| Crystal | Space group | Case | Method | Remark | Result | measured |
|---|---|---|---|---|---|---|
| Mo2PtRh | I4/mmm | - | DFT (PBEsol) | - | mean atomic volume 14.6 Å³ per atom | - |
| MgZn4S3Te2 | Imm2 | +1% uniaxial strain along [100] | PET-OMat-S (machine-learned potential) | - | strain energy 0.531 meV atom⁻¹; stress along the uniaxial loading direction (positive for tension) 0.690 GPa | - |
| PtSn3S4Se4 | P3m1 | - | rev-vdW-DF2 | - | calculated E_gap 1.02 eV | - |
| strontium cadmium oxide (SrCd3O4) | Pm-3m | - | AM05 | - | mean atomic volume 14.1 Å³ per atom | - |
| calcium manganese oxide (CaMn2O8) | P-3m1 | - | r²SCAN+D3(BJ) | - | mean atomic volume 14.2 Å³ per atom | - |
| In4PAs2Sb | P-4m2 | - | DFT (r2SCAN) | - | ΔHf -0.33 eV atom⁻¹ | - |
| CdPb3Se3Te | R3m | - | mBEEF | - | calculated E_gap 1.24 eV | - |
| InGaSSe2 | Cc | -1% biaxial strain in the (010) plane | HISS | - | calculated E_gap 2.53 eV | - |
| Mg4AsPN6 | Cm | - | MS-B86bl | - | mean atomic volume 11.7 Å³ per atom | - |
| Ta-Ag-Ga compound Ta2AgGa5 | P4/mmm | using the Ta2AgAl5 cell parameters | DFT (r2SCAN) | - | average DOS within approximately ±0.2 eV of the Fermi level 0.439 states/eV per atom | - |
| Nb6IrPt | Pm-3 | - | hybrid DFT (HSE06) | - | average DOS within approximately ±0.4 eV of the Fermi level 0.647 states/eV per atom | - |
| zirconium gold indium nitride (Zr4AuInN2) | P-6m2 | - | DFT (r2SCAN) | - | average DOS within approximately ±0.2 eV of the Fermi level 0.423 states/eV per atom | - |
| magnesium yttrium gallium silicide (Mg2Y6Ga3Si) | I4mm | biaxially strained by -2.4% in the (001) plane | DFT (PBEsol) | - | lowest optical phonon frequency at Γ (imaginary shown as negative) 78.20 cm^-1 | - |
| ScCu4In | F-43m | - | DFT (r2SCAN) | - | lowest optical phonon frequency at Γ (imaginary shown as negative) 108.4 cm^-1 | - |
| Pd2P4S11O | P2 | - | WC | doubtful: it includes the strain energy of another functional's geometry | mixing enthalpy with respect to Pmna PdP2O6 and Pmna PdP2S6 9.442 meV atom⁻¹ | - |
| cadmium oxide (CdO) | P63/m | - | DFT (r2SCAN) | - | density 5.423 g/cm3; average distance from each atom to its closest neighbor 2.124 Å; unit-cell parameter a 8.585 Å; length of lattice vector c 3.697 Å; average nearest-neighbor distance at the 4-coordinate Cd site 2.200 Å | CdO (Fm-3m): density = 8.15 g/cm³ (293 K, crystalline) |
| Ba-Zn-In compound Ba2ZnIn3 | Cm | - | MS-PBEl | doubtful: it includes the strain energy of another functional's geometry | ΔHf -0.47 eV atom⁻¹ | - |
| KSePS | Cc | - | AM05 | - | mean atomic volume 30.5 Å³ per atom | - |
| GaPS2TeSe | P1 | on the lattice of AlPS2TeSe | hybrid DFT (HSE06) | - | calculated smallest direct gap 2.548 eV | - |
| Zn3GaAlO6 | R3m | - | DFT (r2SCAN) | - | CBM effective mass 0.26 m_e | - |
| Ge5SSe3Te | R3m | - | DFT (r2SCAN) | - | CBM effective mass 0.25 m_e | - |
| MgSc2SiO6 | R-3 | - | HSE06+BSE | - | Eb (lowest direct exciton) 0.837 eV; excitation energy of the lowest-lying bright excitonic state 5.792 eV; BSE refractive index at 589 nm 2.081 | - |
| Nb-V-Au compound Nb2VAu2 | I4/mmm | - | r²SCAN-L | - | ΔHf -0.10 eV atom⁻¹ | - |
| Cs2PtCl2Br2 | Pmm2 | - | vdW-DF3-opt2 | - | CBM effective mass 0.81 m_e | - |
| VLi3Se2Te2 | Cmm2 | - | HISS | - | compression modulus 9 GPa | - |
| Mo2SeTe3 | Pm | - | HSE06+D3(BJ) | without LO-TO splitting | highest-frequency Γ mode without LO–TO splitting 333 cm^-1 | - |
| magnesium zinc oxide (MgZnO2) | P-6m2 | under uniaxial strain of +2.4% in the [1-100] direction, other dimensions fixed | GLLB-SC | - | calculated E_gap 2.93 eV | Mg0.5Zn0.5O (alloy): band gap = 4.5 eV (film) |
| ScTeH | P-6m2 | - | PBE0 | - | compression modulus 83 GPa | - |
| Pt-Ag-Au compound Pt2AgAu | P2/m | - | r²SCAN+SOC | - | calculated E_gap 0.00 eV | - |
| Nb3N | R-3c | - | DFT (r2SCAN) | - | density 8.161 g/cm3; average distance from each atom to its closest neighbor 2.149 Å; unit-cell parameter a 5.256 Å; length of lattice vector c 14.94 Å; average nearest-neighbor distance at the 2-coordinate Nb site 2.149 Å | - |
| CdSnTe2 | R-3m | - | BEEF-vdW | - | average DOS within approximately ±0.2 eV of the Fermi level 0.172 states/eV per atom | - |
| hafnium germanate (HfGeO4) | Cmmm | - | DFT (r2SCAN) | - | unit-cell parameter a 6.486 Å; lattice parameter b 6.623 Å; length of lattice vector c 3.044 Å; density 8.002 g/cm3; average distance from each atom to its closest neighbor 1.932 Å; minimum first-shell distance around Ge 1.883 Å | - |